Computed values

compound, symmetry, system, theory, remark, result
α-Al2O3, R-3c, "Ge on Al's site next to Hf on Al's site, charge +1, spin 1/2, about C3 symmetry, nucleus: Al with 6 O at 1.83 to 1.98 Å, 3.4 Å from the atom with the most spin, mean of 3 alike", HSE, this charge is never the stable one, ²⁷Al quadrupolar coupling constant 2.90 MHz; electric field gradient asymmetry parameter 0.59; net unpaired spin inside the atomic Voronoi polyhedron 0.002 electrons; integrated s spin density inside the atomic PAW sphere 0.001 electrons; p-orbital spin population in the atom's PAW sphere 0.001 electrons; Nd↑ − Nd↓ in the atom's PAW sphere 0.001 electrons
CoSi2, Fm-3m, "helium interstitial (He_{i}), most favorable site, He coordination: 8 Si + 6 Co, reference state: He(g)", RPBE on rescaled r2SCAN geometries, not checked against measurements, solution energy without ZPE correction 2.07 eV; impurity solution energy after r2SCAN zero-point correction 2.20 eV
AlN, P63mc, "ordered alloy formed by replacing 1 out of every 8 N atoms with Te, B4 parent lattice, cell formula Al8N7Te, cell symmetry P3m1, total charge 0, tensile axis [0001], uniaxial stress conditions", r²SCAN, -, lateral strain normal to both the tensile axis and [2-1-10] at 1% elongation -0.2 %; lateral strain normal to both the tensile axis and [2-1-10] at 2.5% elongation -0.4 %; lateral strain normal to both the tensile axis and [2-1-10] at 5% elongation -0.8 %; lateral strain normal to both the tensile axis and [2-1-10] at 6.2% elongation -0.9 %; lateral strain normal to both the tensile axis and [2-1-10] at 7.5% elongation -1.1 %; lateral strain normal to both the tensile axis and [2-1-10] at 8.8% elongation -1.2 %
GaN, -, "beryllium–aluminum complex (Be_{i}–Al_{Ga}), charge +2, Cs symmetry, local vibrational mode: the 6th highest of 10 found about its light atoms, in a phonon gap", r²SCAN, further local modes may be missing, proportion of the vibrational mode's kinetic energy localised on the aluminum of the defect 0.03; tilt of the defect Be atom's oscillation direction away from the c-axis 26 deg
the reaction NH3* → NH2* + H* on Mo(110) precovered with 1.1 PhMe per nm², -, 1.75 nm² cell, r2SCAN+rVV10//rev-vdW-DF2, the same calculation in rev-vdW-DF2 missed its lab check on clean surfaces' barriers; the clean surface's cell may differ in width, "ETS(covered) − ETS(clean), both relative to the gas phase 0.10 eV"
ZrSi, Cmcm, vacancy–carbon complex (Vac_{Zr}–C_{i}), r2SCAN + defect scattering theory, not checked against measurements, "Tr(Δρ0)/(3c) (c → 0) 83.5 μΩ cm per at.%; a-axis residual resistivity per atomic percent in the dilute limit 101 μΩ cm per at.%; Δρ0,b/c in the dilute limit 87.1 μΩ cm per at.%; c-axis residual resistivity per atomic percent in the dilute limit 62.6 μΩ cm per at.%"
oxygen vacancy near the interface of (0001)-oriented GaN with HfO2, -, "N-face (000-1) GaN/a-HfO2 interface 2, site 1.5 Å into the HfO2, bonded to 3 Hf", r²SCAN, one site in one model; one charge is only metastable; the glass itself may hold the carrier; a nearby site is lower; a lower state of another sort isn't counted; the defect moves or rebonds away from this site; a lower structure may be missing; the same calculation in HSE06 missed its lab check, thermodynamic charge-state transition energy (+2/+1) from the valence band top of GaN -0.30 eV
gaseous MoCp2Br2, -, name: dibromobis(cyclopentadienyl)molybdenum, G0W0@ωB97X-D3(BJ)//ωB97X-D3(BJ), not checked against measurements, "electron binding energy of occupied level 7, numbered downward from the highest with degenerate levels taken together 10.1 eV; electron binding energy of occupied level 8, numbered downward from the highest with degenerate levels taken together 10.3 eV; electron binding energy of occupied level 9, numbered downward from the highest with degenerate levels taken together 10.7 eV; electron binding energy of occupied level 10, numbered downward from the highest with degenerate levels taken together 10.8 eV; electron binding energy of occupied level 11, numbered downward from the highest with degenerate levels taken together 13.3 eV; electron binding energy of occupied level 12, numbered downward from the highest with degenerate levels taken together 13.9 eV"
bulk solid phase of CuCl, F-43m, etch reaction CuCl(s) + PEt3(g) → CuCl(PEt3)(g), RPBE//r2SCAN+rVV10, only r2SCAN+rVV10 has a lab check's verdict, ΔE_overall per atom removed -0.84 eV
4H-SiC, -, "titanium–carbon complex (Ti_{Si}–C_{Si}), 4H, q = 0, Si site (4 × C at 1.88–1.89 Å)", r²SCAN, such values missed their lab check, "Si 2p initial-state CLS (binding-energy scale, perfect-crystal reference) of one atom at a distance of 2.6 Å from the defect centre 0.06 eV; C 1s initial-state CLS (binding-energy scale, perfect-crystal reference) of one atom at a distance of 3.0 Å from the defect centre 0.73 eV; initial-state ΔEB(C 1s), defective minus perfect crystal, for a single atom 3.4 Å from the defect centre (lower signed value of 2 site types there) -0.40 eV; C 1s BE(defective) − BE(pristine), initial state only, single atom, higher-valued of 2 kinds of site at 3.4 Å from the defect centre 0.25 eV; initial-state Si 2p core-level binding-energy shift relative to the perfect crystal, averaged over 4 atoms 4.0 Å from the defect center 0.01 eV; Si 2p initial-state CLS (binding-energy scale, perfect-crystal reference) of one atom at a distance of 4.5 Å from the defect centre -0.06 eV"
amorphous-phase Ga2O3, -, "reaction Ga-O + H2 → Ga-H + H-O of one molecule with one Ga-O bond, one typical bond, r = 1.87 Å, θ(Ga–O–Ga) = 111°/121° to it, nearest neighbors of attacked Ga: 4 O, of leaving O: 3 Ga", rev-vdW-DF2 on r2SCAN+rVV10 geometries, not checked against measurements; a learned potential made the glass; other bonds change too; the search is unsure in glasses with a metal, E(pre-reaction complex) − E(empty glass) − E(free molecule) 1.02 eV
"In-Ga-Zn oxide (amorphous, 3:1:1 metal atomic ratio)", -, "O atom (neighbours Zn at 1.89 Å (which has 4 O), In at 2.09 Å (5 O), In at 2.12 Å (5 O); 2.6 Å from the defect) at interstitial H (charge -1; as H on metal; nearest metals In at 1.9 Å, In at 2.0 Å, Zn at 2.7 Å, Ga at 2.9 Å and In at 3.4 Å)", LAK on r2SCAN geometries, such values missed their lab check; a learned potential made the glass; usually not the lowest form at this charge, ¹⁷O NMR quadrupolar coupling parameter C_Q 3.31 MHz; quadrupolar asymmetry parameter ηQ 0.88
tungstenite (WS2), P63/mmc, "vacancy–nitrogen complex (Vac_{W}–N_{S}), 2H polytype, at the measured lattice, charge 0, Cs symmetry, local vibrational mode: the highest of 2", r²SCAN, -, "proportion of the vibrational mode's kinetic energy localised on the nitrogen of the defect 0.81; modal KE fraction (S neighbour, 1.81 Å from defect N) 0.17; tilt of the defect N atom's oscillation direction away from the c-axis 34 deg"
"gallium zinc oxide (amorphous, 1 Ga per 2 Zn)", -, "O atom (of a hydroxyl; neighbours Ga at 1.99 Å (which has 3 O), Zn at 2.01 Å (4 O), Zn at 2.08 Å (4 O); H at 1.033 Å; 1.03 Å from the defect) at interstitial H (charge -1; as a hydroxyl; nearest metals Ga at 2.4 Å, Zn at 2.5 Å, Zn at 2.5 Å, Zn at 2.7 Å and Zn at 2.7 Å)", r2SCAN ΔSCF, "a learned potential made the glass; metals trap two of the electrons, and in HSE06 such forms are almost never as stable as charge +1; includes a lasting rearrangement of the glass; without the cell's charged background, about 0.2 eV higher per unit of positive charge", O 1s core-level shift (CLS) from the mean O binding energy in the pristine film 1.00 eV
CuAu-type InGaAs2, -, "substitutional silver on the gallium site (Ag_{Ga}), In and Ga in alternate (001) planes (the real alloy is mostly random), charge 0, atom: Ga with 4 As at 2.42 to 2.49 Å, 4.3 Å from the defect", r2SCAN ΔSCF, "such values missed their lab check, which had only other elements; the ground state's spin is unsure; one k-point can split like atoms by about 0.3 eV", initial-state contribution to the Ga 2p core-level shift relative to the perfect crystal -0.16 eV
"SiO2 (amorphous, 4.1 surface F per nm²)", -, "N atom (bonded to 2 C and Hf; N-C 1.44 to 1.46 Å, N-Hf 2.03 Å) of intact adsorbed HfCp(NMe2)3, surface coverage 0.69 nm⁻²", PBEsol ΔSCF on r2SCAN+rVV10 geometries, "its lab check passed, but had no case like this; one small patch, and a learned potential made the glass; the surface is metastable, as it has a lower form", "N 1s binding energy (referenced to the vacuum level of the adsorbate-free surface, calibrated to one measured line) 403.77 eV"
tungsten vacancy near the interface of amorphous HfO2 on monolayer WSe2, -, "z = 3.2 Å into the ML WSe2 from interface 1, site with 6 Se nearest neighbours", HISS, one site in one model; one charge is only metastable; the defect moves or rebonds away from this site; not converged with the cell's size; the same calculation in HSE06 missed its lab check, "trap energy above the valence band of 1L WSe2, +3/+2 transition -0.12 eV"
"indium gallium oxide (amorphous, 2 In per 1 Ga)", -, "In atom (bonded to 6 O; 3.39 Å from the defect) at an O vacancy holding one H (charge -1; as H on metal; the missing O was bonded to 1 In and 2 Ga; nearest metals Ga at 1.8 Å, Ga at 2.0 Å, In at 2.4 Å, Ga at 2.8 Å and In at 3.1 Å)", LAK on r2SCAN geometries, "such values missed their lab check, which had only other elements; a learned potential made the glass; it may ionize in a larger cell; metals trap two of the electrons, and in HSE06 such forms are almost never as stable as charge +1", ¹¹⁵In NQCC (C_Q) 144 MHz
"indium gallium oxide (amorphous, 3 In per 1 Ga)", -, "O atom (bonded to 4 In; 3.00 Å from the defect) at an O vacancy (charge 0; the missing O was bonded to 4 In; nearest metals In at 1.7 Å, In at 2.3 Å, In at 2.6 Å, In at 2.7 Å and Ga at 2.9 Å)", r²SCAN, such values missed their lab check; a learned potential made the glass; it may ionize in a larger cell, ¹⁷O NMR quadrupolar coupling parameter C_Q 2.98 MHz; quadrupolar asymmetry parameter ηQ 0.55
reaction TiCpCl3* → TiCl3* + (Cp)* on Al-terminated γ-TiAl(110) precovered with 5.8 C2H5 per nm², -, A = 1.37 nm², RPBE//rev-vdW-DF2, "the surface itself rearranges; the layer rearranges into a higher form than its reference, and a lower one may exist; may include a further rebuilding of the surface; only an estimate, as no saddle converged; the reactant is unbound in this method, so this means little", reaction barrier measured from the adsorbed reactant 5.52 eV
previously adsorbate-free (110) face of GaAs loaded with 6.7 HBr per square nanometer, -, "removal of one surface atom as AsBr3(g), cell area 1.35 nm²", HSE06//r2SCAN+rVV10, "not checked against measurements; a rebuilt layer, which a real surface needn't reach; an upper bound", "lowest-energy removal cost among the sites examined, any ligands taken off the surface 3.54 eV"
monoclinic HfO2, -, "substitutional lutetium on the hafnium site (Lu_{Hf}), charge 0, spin 1/2, about C1 symmetry, nucleus: Lu with 7 O at 2.14 to 2.33 Å, part of the defect, 2.25 Å from the atom with the most spin", HSE, "a lower, rearranged state exists; the isotropic part lacks core polarization", "principal hyperfine value of Lu-175, smallest in magnitude -31.0 MHz; principal ¹⁷⁵Lu hyperfine value (middle in size) -32.4 MHz; principal ¹⁷⁵Lu hyperfine value (largest in size) -34.8 MHz"
reaction CH3CH2I* → CH2CH2I* + H* on Ru(0001) precovered with 0.6 p-cymene per nm², -, "1.59 nm² cell, cymene: p-cymene", RPBE//rev-vdW-DF2, the saddle is mainly another motion than the bond's breaking; a reactant or product has no intact minimum; the clean surface's cell may differ in width; the clean surface's value is doubtful; further bonds break past the saddle, "ETS(covered) − ETS(clean), both relative to the gas phase 0.19 eV"
the reaction Rh(CH2CHCH2)(CO)2* → Rh(CO)2* + CH2CHCH2* on Al/Rh-terminated RhAl(110) precovered with 2.0 CH2CHCH2 per nm², -, 1.01 nm² cell, harmonic transition-state theory on r2SCAN+rVV10//rev-vdW-DF2, "the same calculation in rev-vdW-DF2 missed its lab check on clean surfaces' barriers; the saddle has no imaginary mode on a rigid slab; the saddle is mainly another motion than the bond's breaking; may be too fast, as any rise to the separated fragments isn't counted", "base-10 logarithm of the forward reaction rate constant in s⁻¹ at 200 °C 6.5; base-10 logarithm of the forward reaction rate constant in s⁻¹ at 300 °C 7.7; base-10 logarithm of the forward reaction rate constant in s⁻¹ at 400 °C 8.5; log₁₀ of the reaction probability per gas-surface collision at 300 °C, without blocking by the layer 0.0"
"bare θ-TaN(0001), ending in Ta", -, "surface Ta atom (bonded to 3 N, and to Ru of the adsorbate; level with the adsorbate-free surface's top heavy atom; one of 3 alike) beside reacted RuO4 (split into Ru (on Ta) and 4 × O (on Ta)), surface coverage 1.12 nm⁻²", r2SCAN ΔSCF on r2SCAN+rVV10 geometries, "its lab check passed, but had no case like this; the surface is metastable, as it has a lower form; other products may be lower", Ta 4f7/2 relative binding energy (substrate line set to zero) -0.65 eV; initial-state component of the Ta 4f7/2 binding energy shift with respect to the substrate line -0.28 eV; final-state contribution to the Ta 4f7/2 core-level shift relative to the substrate peak -0.37 eV
"indium zinc oxide (amorphous, 1 In per 1 Zn)", -, "Zn atom (neighbours O at 1.85, 1.93 and 2.02 Å; H at 1.86 Å; nearest metal Zn at 2.84 Å; 1.86 Å from the defect) at an O vacancy holding one H (charge +1; as H on metal; the missing O was bonded to 1 In and 3 Zn; nearest metals In at 1.8 Å, Zn at 2.1 Å, Zn at 2.3 Å, Zn at 3.1 Å and Zn at 3.3 Å)", r²SCAN, "not checked against measurements; a learned potential made the glass; includes a lasting rearrangement of the glass; without the cell's charged background, about 0.2 eV higher per unit of positive charge; with the core hole its sign may differ", "Zn 1s binding energy shift in the initial-state approximation, relative to the Zn mean in the pristine film 0.59 eV; Zn 1s binding energy shift in the initial-state approximation, relative to the same atom without the defect 0.54 eV"
cubic Sc2O3, Ia-3, "Mg on Sc's site, on the Sc site with 6 O neighbours at a mean 2.12 Å, net spin 1 μB at charge 0 and 0 μB at charge -1, in a metastable form at charge 0", DD-r2SCAN, the same atoms are lower as another defect; such values missed their lab check, classical (Franck-Condon) emission energy for radiative electron capture at charge 0 4.01 eV; vertical hole photoionization energy of the defect in charge state 0 2.71 eV
"In-Ga-Zn oxide (amorphous, 2:3:1 metal atomic ratio)", -, "In atom (neighbours O at 2.10, 2.11, 2.14, 2.16, 2.31 and 2.37 Å; nearest metal In at 2.99 Å; 4.02 Å from the defect) at an O vacancy with one H 3.3 Å away (charge 0; as H on metal; the missing O was bonded to 2 In, 1 Ga and 1 Zn; the metals nearest to the vacant site are In at 1.9 Å, In at 2.0 Å, In at 2.6 Å, In at 2.8 Å and Ga at 3.4 Å)", HSE06 on r2SCAN geometries, not checked against measurements; a learned potential made the glass; this method's Ga and In couplings were 30 to 70% too small in two measured radicals; the isotropic part lacks core polarization; this form is never the stable one in HSE06, ¹¹⁵In isotropic hyperfine coupling constant 70.8 MHz; smallest-magnitude principal value of the ¹¹⁵In hyperfine tensor 70.0 MHz; ¹¹⁵In A-tensor principal value (middle by absolute value) 70.2 MHz; strongest principal hyperfine coupling to the indium-115 nucleus 72.2 MHz
"In-Ga-Zn oxide (amorphous, 2:1:3 metal atomic ratio)", -, "O atom (of a hydroxyl; neighbours Ga at 2.02 Å (which has 6 O), Zn at 2.08 Å (4 O); H at 0.987 Å; 0.99 Å from the defect) at interstitial H (charge +1; as a hydroxyl; nearest metals Zn at 2.3 Å, Ga at 2.5 Å, Ga at 2.6 Å, In at 2.6 Å and In at 2.9 Å), spectrum broadened by 1 eV, photon energies calibrated using the experimental ZnO peak", LAK with a full core hole on r2SCAN geometries, not checked against measurements; a learned potential made the glass, "maximum cross-section σ_max of the 1st of 2 O K-edge absorption peaks 1.51 Mb; O K-edge XANES peak height (absolute cross section, 2nd of 2 peaks) 0.87 Mb"
monoclinic (P21/c) Hf0.5Zr0.5O2 with C on 1.56% of the anion sites and compensating vacancies on 1.56% of the O sites, -, "stress-free, one quasi-random Hf16Zr16CO62 cell", r²SCAN, -, mean static dielectric constant at fixed strain 18.8; lowest principal static κ at fixed strain 16.0; intermediate principal component of the static permittivity tensor (clamped) 19.7; highest principal component of the static clamped-strain permittivity 20.8
Cu on the Al site at the coincidence interface between RuAl(110) and Si-terminated 3C-SiC(111), -, "areal solute density 1/1.64 nm⁻², commensurate 13:20 surface cells, θ = 16.1°, ε(SiC) = 0.8%, -1.3%", r²SCAN, "this method missed its lab check; an idealized interface, with no sites tried inside the SiC; the host has moments that may be an artifact", "Rice-Wang change in work of separation per solute atom, solute on the RuAl fracture surface (negative if embrittling) 0.62 eV; change in ideal work of separation per unit area on solute segregation, solute remaining on the RuAl surface 0.06 J/m^2"
"single gold adatom at the B-type step edge, with its triangular microfacet, on zinc (0001)", -, -, r2SCAN+rVV10, "the adatom is metastable, as it's lower once it enters or rearranges the surface", energy change on moving from the terrace to the foot of the step -1.049 eV